Simulation summary

hcp Ru(11-20) with an O coverage of 7.5 atoms/nm², randomly deposited and annealed, configurational average (2 samples), supercell area A = 80 Å² by r2SCAN → mean length of the Ru–O bonds joining the added atoms to the substrate 2.04 Å